DFT results

NbRu3O8 (space group R-3), uniaxially strained by -3.6% along [1-100] by GGA-PBE => density of states within about 0.4 eV of the Fermi level 0.662 states/eV per atom, energy relative to the unstrained cell 13.12 meV/atom, uniaxial stress, positive in tension -11.32 GPa
NaFeN (space group P63mc), +1% biaxial strain in the (10-10) plane by HSE => calculated smallest direct gap 1.345 eV
Pb2SnTiO6 (space group Pmm2) by GGA-PBEsol => calculated band gap 1.66 eV
ordered Ba0.5Ca0.5TiO3 (space group P4/mmm), uniaxially strained by +1.6% along [110], zero transverse strain by r²SCAN (remark: doubtful) => hole mass (harmonic mean over directions) 1.224 m_e